First-principles data

Within r2SCAN, an O atom (bonded to 1 In, 1 Ga and 1 Zn; 2.75 Å from the defect) at an O vacancy holding one H (charge -1; as H on metal; the missing O was bonded to 1 In, 1 Ga and 2 Zn; nearest metals Zn at 1.9 Å, Zn at 2.0 Å, Ga at 2.2 Å, In at 2.2 Å and Ga at 3.4 Å) in amorphous In-Ga-Zn oxide (In:Ga:Zn = 1:4:1) (remark: not checked against measurements; a learned potential made the glass; metals trap two of the electrons, and in HSE06 such forms are almost never as stable as charge +1; includes a lasting rearrangement of the glass; without the cell's charged background, about 0.2 eV higher per unit of positive charge; with the core hole its sign may differ) is found to have an initial-state contribution to the O 1s binding energy shift from the average over O atoms in the defect-free film of 0.09 eV and an O 1s binding energy shift in the initial-state approximation, relative to the same atom without the defect of 0.06 eV.
An O atom (bonded to 3 In and 1 Ga; to 2 In and 1 Ga without the defect; 3.50 Å from the defect) at an O vacancy (charge 0; the missing O was bonded to 4 In; nearest metals In at 1.8 Å, In at 2.1 Å, In at 2.2 Å, In at 2.8 Å and In at 3.5 Å) in In-Ga-Zn oxide (amorphous, 4:1:1 metal atomic ratio) was studied in r2SCAN (remark: not checked against measurements; a learned potential made the glass; includes a lasting rearrangement of the glass; with the core hole its sign may differ), where its initial-state contribution to the O 1s binding energy shift from the average over O atoms in the defect-free film equals -0.24 eV and its O 1s binding energy shift in the initial-state approximation, relative to the same atom without the defect equals -0.03 eV.
Within r2SCAN, an O atom (bonded to 2 In and 1 Zn; 2.58 Å from the defect) at interstitial H (charge -1; as H on metal; nearest metals Zn at 1.7 Å, Zn at 2.0 Å, In at 2.0 Å, In at 2.8 Å and Zn at 3.3 Å) in non-crystalline In-Zn oxide of metal composition In:Zn = 1:2 (remark: not checked against measurements; a learned potential made the glass; it may ionize in a larger cell; usually not the lowest form at this charge; without the cell's charged background, about 0.2 eV higher per unit of positive charge; with the core hole its sign may differ) is found to have an initial-state contribution to the O 1s binding energy shift from the average over O atoms in the defect-free film of -0.86 eV and an O 1s binding energy shift in the initial-state approximation, relative to the same atom without the defect of -0.15 eV.
Within r2SCAN, an O atom (bonded to 1 Ga and 3 Zn; 3.00 Å from the defect) at an O vacancy (charge 0; the missing O was bonded to 2 Ga and 1 Zn; nearest metals Ga at 1.3 Å, Ga at 1.5 Å, Zn at 2.6 Å, Zn at 3.1 Å and Zn at 3.1 Å) in non-crystalline Ga-Zn oxide of metal composition Ga:Zn = 1:5 (remark: not checked against measurements; a learned potential made the glass; with the core hole its sign may differ) is found to have an initial-state contribution to the O 1s binding energy shift from the average over O atoms in the defect-free film of 0.32 eV and an O 1s binding energy shift in the initial-state approximation, relative to the same atom without the defect of -0.16 eV.
An O atom (bonded to 3 Ga; 2.82 Å from the defect) at an O vacancy (charge +2; the missing O was bonded to 4 Ga; nearest metals Ga at 2.1 Å, Ga at 2.2 Å, Ga at 2.3 Å, Ga at 2.5 Å and Ga at 3.4 Å) in amorphous Ga2O3 (a-Ga2O3) was studied in r2SCAN (remark: not checked against measurements; a learned potential made the glass; without the cell's charged background, about 0.2 eV higher per unit of positive charge; with the core hole its sign may differ), where its initial-state contribution to the O 1s binding energy shift from the average over O atoms in the defect-free film equals 0.37 eV and its O 1s binding energy shift in the initial-state approximation, relative to the same atom without the defect equals 0.33 eV.
An O atom (bonded to 3 In and 1 Ga; to 3 In without the defect; 2.46 Å from the defect) at interstitial H (charge -1; as H on metal; nearest metals Ga at 1.5 Å, Ga at 1.7 Å, Ga at 2.9 Å, In at 3.0 Å and In at 3.3 Å) in non-crystalline In-Ga oxide of metal composition In:Ga = 1:1 was studied in r2SCAN (remark: not checked against measurements; a learned potential made the glass; usually not the lowest form at this charge; without the cell's charged background, about 0.2 eV higher per unit of positive charge; with the core hole its sign may differ), where its initial-state contribution to the O 1s binding energy shift from the average over O atoms in the defect-free film equals -0.88 eV and its O 1s binding energy shift in the initial-state approximation, relative to the same atom without the defect equals 0.31 eV.
An O atom (bonded to 2 Ga and 1 Zn; 3.43 Å from the defect) at interstitial H (charge +1; as a hydroxyl; nearest metals Ga at 2.3 Å, Ga at 2.8 Å, Ga at 2.9 Å, Zn at 2.9 Å and Ga at 3.1 Å) in non-crystalline Ga-Zn oxide of metal composition Ga:Zn = 5:1 was studied in r2SCAN (remark: not checked against measurements; a learned potential made the glass; without the cell's charged background, about 0.2 eV higher per unit of positive charge; with the core hole its sign may differ), where its initial-state contribution to the O 1s binding energy shift from the average over O atoms in the defect-free film equals -0.22 eV and its O 1s binding energy shift in the initial-state approximation, relative to the same atom without the defect equals -0.03 eV.
An O atom (bonded to 3 In; 3.44 Å from the defect) at an O vacancy (charge 0; the missing O was bonded to 3 In and 1 Zn; nearest metals In at 1.7 Å, In at 2.2 Å, Zn at 2.3 Å, In at 2.7 Å and Zn at 3.4 Å) in non-crystalline In-Zn oxide of metal composition In:Zn = 2:1 was studied in r2SCAN (remark: not checked against measurements; a learned potential made the glass; it may ionize in a larger cell; with the core hole its sign may differ), where its initial-state contribution to the O 1s binding energy shift from the average over O atoms in the defect-free film equals -0.41 eV and its O 1s binding energy shift in the initial-state approximation, relative to the same atom without the defect equals -0.18 eV.
Within r2SCAN, an O atom (bonded to 2 In and 1 Zn; 2.68 Å from the defect) at interstitial H (charge -1; as H on metal; nearest metals Zn at 1.7 Å, In at 2.0 Å, Zn at 2.5 Å, Zn at 3.2 Å and In at 3.3 Å) in non-crystalline In-Zn oxide of metal composition In:Zn = 5:1 (remark: not checked against measurements; a learned potential made the glass; usually not the lowest form at this charge; without the cell's charged background, about 0.2 eV higher per unit of positive charge; with the core hole its sign may differ) is found to have an initial-state contribution to the O 1s binding energy shift from the average over O atoms in the defect-free film of -0.57 eV and an O 1s binding energy shift in the initial-state approximation, relative to the same atom without the defect of -0.05 eV.
An O atom (bonded to 4 Zn; 3.11 Å from the defect) at an O vacancy holding one H (charge -1; as H on metal; the missing O was bonded to 1 Ga and 3 Zn; nearest metals Zn at 1.8 Å, Zn at 1.9 Å, Ga at 2.3 Å, Zn at 2.4 Å and Zn at 3.3 Å) in non-crystalline Ga-Zn oxide of metal composition Ga:Zn = 1:2 was studied in r2SCAN (remark: not checked against measurements; a learned potential made the glass; metals trap two of the electrons, and in HSE06 such forms are almost never as stable as charge +1; includes a lasting rearrangement of the glass; without the cell's charged background, about 0.2 eV higher per unit of positive charge; with the core hole its sign may differ), where its initial-state contribution to the O 1s binding energy shift from the average over O atoms in the defect-free film equals -0.09 eV and its O 1s binding energy shift in the initial-state approximation, relative to the same atom without the defect equals 0.01 eV.
Within r2SCAN, an O atom (bonded to 3 In and 1 Zn; 2.93 Å from the defect) at an O vacancy with one H 4.0 Å away (charge -1; as H on metal; the missing O was bonded to 2 In and 2 Zn; the metals nearest to the vacant site are In at 1.3 Å, In at 1.7 Å, In at 2.8 Å, Zn at 3.8 Å and Ga at 3.8 Å) in amorphous In-Ga-Zn oxide (In:Ga:Zn = 3:1:2) (remark: not checked against measurements; a learned potential made the glass; metals trap two of the electrons, and in HSE06 such forms are almost never as stable as charge +1; without the cell's charged background, about 0.2 eV higher per unit of positive charge; with the core hole its sign may differ) is found to have an initial-state contribution to the O 1s binding energy shift from the average over O atoms in the defect-free film of -0.37 eV and an O 1s binding energy shift in the initial-state approximation, relative to the same atom without the defect of -0.28 eV.
An O atom (bonded to 1 In and 2 Zn; 2.91 Å from the defect) at an O vacancy with one H 2.9 Å away (charge -1; as H on metal; the missing O was bonded to 1 Ga and 3 Zn; the metals nearest to the vacant site are Zn at 1.7 Å, Ga at 1.7 Å, Zn at 1.7 Å, Zn at 2.6 Å and Zn at 2.9 Å) in In-Ga-Zn oxide (amorphous, 1:3:6 metal atomic ratio) was studied in r2SCAN (remark: not checked against measurements; a learned potential made the glass; metals trap two of the electrons, and in HSE06 such forms are almost never as stable as charge +1; without the cell's charged background, about 0.2 eV higher per unit of positive charge; with the core hole its sign may differ), where its initial-state contribution to the O 1s binding energy shift from the average over O atoms in the defect-free film equals -0.47 eV and its O 1s binding energy shift in the initial-state approximation, relative to the same atom without the defect equals -0.24 eV.
Within r2SCAN, an O atom (bonded to 2 In and 2 Zn; 2.58 Å from the defect) at an O vacancy holding one H (charge -1; as H on metal; the missing O was bonded to 3 In and 1 Zn; nearest metals In at 2.0 Å, In at 2.1 Å, Zn at 2.4 Å, Zn at 3.2 Å and Zn at 3.2 Å) in amorphous In-Ga-Zn oxide (In:Ga:Zn = 2:1:3) (remark: not checked against measurements; a learned potential made the glass; it may ionize in a larger cell; metals trap two of the electrons, and in HSE06 such forms are almost never as stable as charge +1; includes a lasting rearrangement of the glass; without the cell's charged background, about 0.2 eV higher per unit of positive charge; with the core hole its sign may differ) is found to have an initial-state contribution to the O 1s binding energy shift from the average over O atoms in the defect-free film of 0.36 eV and an O 1s binding energy shift in the initial-state approximation, relative to the same atom without the defect of -0.21 eV.
An O atom (bonded to 2 In and 1 Ga; 3.86 Å from the defect) at an O vacancy (charge +2; the missing O was bonded to 1 In and 2 Ga; nearest metals Ga at 1.9 Å, Ga at 2.1 Å, In at 2.1 Å, In at 3.3 Å and Ga at 3.5 Å) in In-Ga-Zn oxide (amorphous, 3:2:1 metal atomic ratio) was studied in r2SCAN (remark: not checked against measurements; a learned potential made the glass; includes a lasting rearrangement of the glass; without the cell's charged background, about 0.2 eV higher per unit of positive charge; with the core hole its sign may differ), where its initial-state contribution to the O 1s binding energy shift from the average over O atoms in the defect-free film equals -0.18 eV and its O 1s binding energy shift in the initial-state approximation, relative to the same atom without the defect equals 0.62 eV.
Within r2SCAN, an O atom (bonded to 4 In; 3.66 Å from the defect) at interstitial H (charge +1; as a hydroxyl; nearest metals In at 2.4 Å, In at 2.4 Å, In at 2.8 Å, In at 2.9 Å and In at 2.9 Å) in non-crystalline In-Ga oxide of metal composition In:Ga = 3:1 (remark: not checked against measurements; a learned potential made the glass; without the cell's charged background, about 0.2 eV higher per unit of positive charge; with the core hole its sign may differ) is found to have an initial-state contribution to the O 1s binding energy shift from the average over O atoms in the defect-free film of 0.45 eV and an O 1s binding energy shift in the initial-state approximation, relative to the same atom without the defect of 0.31 eV.
An O atom (bonded to 1 In, 1 Ga and 1 Zn; 3.79 Å from the defect) at an O vacancy holding one H (charge -1; as H on metal; the missing O was bonded to 2 In, 1 Ga and 1 Zn; nearest metals In at 1.7 Å, Ga at 2.0 Å, In at 2.4 Å, Zn at 2.7 Å and Zn at 3.4 Å) in reduced-density amorphous InGaZnO4 (ρ = 4.75 g cm⁻³) was studied in r2SCAN (remark: not checked against measurements; a learned potential made the glass; it may ionize in a larger cell; metals trap two of the electrons, and in HSE06 such forms are almost never as stable as charge +1; without the cell's charged background, about 0.2 eV higher per unit of positive charge; with the core hole its sign may differ), where its initial-state contribution to the O 1s binding energy shift from the average over O atoms in the defect-free film equals -0.17 eV and its O 1s binding energy shift in the initial-state approximation, relative to the same atom without the defect equals -0.26 eV.
Within r2SCAN, an O atom (bonded to 2 In, 1 Ga and 1 Zn; 2.77 Å from the defect) at an O vacancy (charge 0; the missing O was bonded to 2 In, 1 Ga and 1 Zn; nearest metals In at 1.9 Å, Ga at 2.2 Å, Zn at 2.4 Å, In at 2.8 Å and Ga at 3.5 Å) in In-Ga-Zn oxide (amorphous, 2:3:1 metal atomic ratio) (remark: not checked against measurements; a learned potential made the glass; with the core hole its sign may differ) is found to have an initial-state contribution to the O 1s binding energy shift from the average over O atoms in the defect-free film of 0.53 eV and an O 1s binding energy shift in the initial-state approximation, relative to the same atom without the defect of 0.34 eV.
Within r2SCAN, an O atom (bonded to 1 Ga and 3 Zn; 3.13 Å from the defect) at an O vacancy holding one H (charge +1; as H on metal; the missing O was bonded to 1 Ga and 3 Zn; nearest metals Zn at 1.9 Å, Zn at 1.9 Å, Ga at 2.0 Å, Zn at 2.4 Å and Zn at 3.7 Å) in non-crystalline Ga-Zn oxide of metal composition Ga:Zn = 1:1 (remark: not checked against measurements; a learned potential made the glass; without the cell's charged background, about 0.2 eV higher per unit of positive charge; with the core hole its sign may differ) is found to have an initial-state contribution to the O 1s binding energy shift from the average over O atoms in the defect-free film of 0.28 eV and an O 1s binding energy shift in the initial-state approximation, relative to the same atom without the defect of 0.22 eV.
An O atom (bonded to 1 In and 3 Zn; 3.36 Å from the defect) at an O vacancy holding two H (charge 0; as two H on metals; the missing O was bonded to 2 In and 2 Zn; nearest metals Zn at 2.1 Å, Zn at 2.1 Å, In at 2.2 Å, In at 2.8 Å and Zn at 3.2 Å) in non-crystalline In-Zn oxide of metal composition In:Zn = 1:5 was studied in r2SCAN (remark: not checked against measurements; a learned potential made the glass; with the core hole its sign may differ), where its initial-state contribution to the O 1s binding energy shift from the average over O atoms in the defect-free film equals -0.28 eV and its O 1s binding energy shift in the initial-state approximation, relative to the same atom without the defect equals -0.09 eV.
An O atom (bonded to 1 In and 2 Ga; 3.03 Å from the defect) at interstitial H (charge -1; as H on metal; nearest metals Ga at 1.7 Å, In at 1.9 Å, Ga at 3.1 Å, Ga at 3.2 Å and In at 3.2 Å) in non-crystalline In-Ga oxide of metal composition In:Ga = 1:2 was studied in r2SCAN (remark: not checked against measurements; a learned potential made the glass; usually not the lowest form at this charge; includes a lasting rearrangement of the glass; without the cell's charged background, about 0.2 eV higher per unit of positive charge; with the core hole its sign may differ), where its initial-state contribution to the O 1s binding energy shift from the average over O atoms in the defect-free film equals -0.24 eV and its O 1s binding energy shift in the initial-state approximation, relative to the same atom without the defect equals -0.06 eV.
Within r2SCAN, an O atom (bonded to 1 In and 3 Ga; 3.17 Å from the defect) at interstitial H (charge +1; as a hydroxyl; nearest metals Ga at 2.5 Å, In at 2.6 Å, Ga at 2.6 Å, In at 2.6 Å and Ga at 2.7 Å) in non-crystalline In-Ga oxide of metal composition In:Ga = 1:5 (remark: not checked against measurements; a learned potential made the glass; without the cell's charged background, about 0.2 eV higher per unit of positive charge; with the core hole its sign may differ) is found to have an initial-state contribution to the O 1s binding energy shift from the average over O atoms in the defect-free film of 0.38 eV and an O 1s binding energy shift in the initial-state approximation, relative to the same atom without the defect of 0.11 eV.
An O atom (bonded to 1 In and 3 Zn; 3.24 Å from the defect) at an O vacancy holding two H (charge 0; as two H on metals; the missing O was bonded to 1 In and 2 Zn; nearest metals Zn at 1.9 Å, In at 2.1 Å, Zn at 2.1 Å, Zn at 2.8 Å and Zn at 3.0 Å) in In-Ga-Zn oxide (amorphous, 5:1:6 metal atomic ratio) was studied in r2SCAN (remark: not checked against measurements; a learned potential made the glass; includes a lasting rearrangement of the glass; with the core hole its sign may differ), where its initial-state contribution to the O 1s binding energy shift from the average over O atoms in the defect-free film equals -0.07 eV and its O 1s binding energy shift in the initial-state approximation, relative to the same atom without the defect equals 0.15 eV.
Within r2SCAN, an O atom (bonded to 2 In and 1 Ga; 3.09 Å from the defect) at interstitial H (charge -1; as H on metal; nearest metals In at 1.8 Å, In at 2.0 Å, In at 3.0 Å, In at 3.4 Å and Ga at 3.5 Å) in non-crystalline In-Ga oxide of metal composition In:Ga = 2:1 (remark: not checked against measurements; a learned potential made the glass; usually not the lowest form at this charge; includes a lasting rearrangement of the glass; without the cell's charged background, about 0.2 eV higher per unit of positive charge; with the core hole its sign may differ) is found to have an initial-state contribution to the O 1s binding energy shift from the average over O atoms in the defect-free film of -0.10 eV and an O 1s binding energy shift in the initial-state approximation, relative to the same atom without the defect of 0.31 eV.
An O atom (bonded to 1 In and 2 Ga; 3.69 Å from the defect) at interstitial H (charge +1; as a hydroxyl; nearest metals In at 2.4 Å, Zn at 2.6 Å, In at 2.6 Å, In at 2.9 Å and Ga at 3.0 Å) in In-Ga-Zn oxide (amorphous, 3:1:1 metal atomic ratio) was studied in r2SCAN (remark: not checked against measurements; a learned potential made the glass; without the cell's charged background, about 0.2 eV higher per unit of positive charge; with the core hole its sign may differ), where its initial-state contribution to the O 1s binding energy shift from the average over O atoms in the defect-free film equals -0.33 eV and its O 1s binding energy shift in the initial-state approximation, relative to the same atom without the defect equals 0.02 eV.